Calculated properties

Compound & Symmetry & System & Method & Electronic density of states near the Fermi level (within about 0.4 eV) [states/eV per atom] \\
\hline
Mo3Ru2Ni & P-6m2 & neutral Ru vacancy, 54-atom cell & PBEsol & 0.917 \\
Cu3AsS4 & P-43m & Ni replacing Cu, 1 in every 12 substituted & PBEsol & 0.433 \\